DFT results

Calculations on AuCu6Si2 in C2/m with r²SCAN yield an elastic stiffness constant C44 of 54.2 GPa, an elastic stiffness constant C55 of 47.8 GPa, an elastic stiffness constant C66 of 47.9 GPa, an elastic stiffness constant C15 of 17.2 GPa, an elastic stiffness constant C25 of 14.4 GPa and an elastic stiffness constant C35 of 0.0 GPa.
With r²SCAN, we obtain for CaRh4Si3 in P4/mmm an elastic stiffness constant C11 of 249 GPa, an elastic stiffness constant C12 of 139 GPa, an elastic stiffness constant C13 of 93.3 GPa, an elastic stiffness constant C33 of 228 GPa, an elastic stiffness constant C44 of 56.4 GPa and an elastic stiffness constant C66 of 133 GPa.
Calculations on Ca6RuSr2 in Fm-3m with r²SCAN yield an elastic stiffness constant C11 of 21.6 GPa, an elastic stiffness constant C12 of 13.2 GPa and an elastic stiffness constant C44 of 10.8 GPa.
With r²SCAN, we obtain for GeLa2Pt6 in C2/m an elastic stiffness constant C46 of -2.9 GPa.
Calculations on Ga3Sr4Zn in Pmm2 with r²SCAN yield an elastic stiffness constant C44 of 19.8 GPa, an elastic stiffness constant C55 of 11.6 GPa and an elastic stiffness constant C66 of 22.2 GPa.
Calculations on IrNiSc2 in Fm-3m with r²SCAN yield an elastic stiffness constant C11 of 196 GPa, an elastic stiffness constant C12 of 122 GPa and an elastic stiffness constant C44 of 67.8 GPa.
With r²SCAN, we obtain for Y5RuZn4 in P4/mmm an elastic stiffness constant C11 of 119 GPa, an elastic stiffness constant C12 of 53.5 GPa, an elastic stiffness constant C13 of 53.0 GPa, an elastic stiffness constant C33 of 99.2 GPa, an elastic stiffness constant C44 of 44.8 GPa and an elastic stiffness constant C66 of 44.3 GPa.
Calculations on Pb3Bi2Te2Se4 in R-3m with r2SCAN+rVV10 yield an elastic stiffness constant C11 of 80.6 GPa, an elastic stiffness constant C12 of 22.0 GPa, an elastic stiffness constant C13 of 25.0 GPa, an elastic stiffness constant C33 of 45.3 GPa, an elastic stiffness constant C44 of 25.3 GPa and an elastic stiffness constant C14 of -12.3 GPa.